HSE06 hybrid DFT run on NiSnO2 [P63/mmc] (remark: not the ground state) finished: formation energy = -1.04 eV/atom
rVV10 run on VSi2I6 [C2/m] (remark: without LO-TO splitting) finished: highest zone-center phonon = 233 cm-1
DFT (PBEsol) run on Pb3Si5 [Pmm2] finished: bulk modulus = 54 GPa
HSE06 hybrid DFT run on Mg4CdTe5 [I-4m2] finished: computed smallest direct gap = 2.795 eV